Computed values

HfPu2NiS5 in No. 36 by DFT-r2SCAN → formation energy per atom -1.80 eV/atom
PbLiKO3 in No. 11 by DFT-r2SCAN → formation energy per atom -1.48 eV/atom
AlGa2Pt4Sr in No. 166 by DFT-r2SCAN → formation energy per atom -0.87 eV/atom
RhMoNb6 in No. 200 by DFT-r2SCAN → formation energy per atom -0.14 eV/atom
MnLi4Cl6F in No. 119 by r²SCAN+U → formation energy per atom -1.93 eV/atom
BiGaIn4 in No. 71 by DFT-r2SCAN → formation energy per atom 0.07 eV/atom
InMg4 in No. 74 by DFT-r2SCAN → formation energy per atom -0.03 eV/atom
SrRh6SiBi3 in No. 187 by DFT-r2SCAN → formation energy per atom -0.42 eV/atom
Sn2InMg in No. 123 by DFT-r2SCAN → formation energy per atom 0.04 eV/atom
RuBa2N2 in No. 139 by DFT-r2SCAN → formation energy per atom -0.55 eV/atom
Zn2Au2Y3Si4 in No. 71 by DFT-r2SCAN → formation energy per atom -0.72 eV/atom
RuCuLi2F8 in No. 65 by r²SCAN+U → formation energy per atom -2.39 eV/atom
TlHoGeBr6 in P312 by r²SCAN+rVV10 → formation energy per atom -1.33 eV/atom
Pd5CrP in No. 123 by DFT-r2SCAN → formation energy per atom -0.38 eV/atom
SnPd2SrSi in No. 129 by DFT-r2SCAN → formation energy per atom -0.76 eV/atom
ScMg5Ag4 in P4/mmm by DFT-r2SCAN → formation energy per atom -0.17 eV/atom